Simulation summary

Compound; Case; Method; Remark; Initial-state O 1s core-level binding energy shift relative to the pristine crystal for an atom 3.7 Å from the defect center (higher value of 2 inequivalent site types at that distance) [eV]; O 1s binding energy shift relative to defect-free bulk in the initial-state approximation (single atom 4.4 Å from the defect centre) [eV]
monoclinic HfO2; silicon–fluorine defect pair (Si_Hf–F_i), charge state -1; r²SCAN; such values missed their lab check; 0.00; -0.54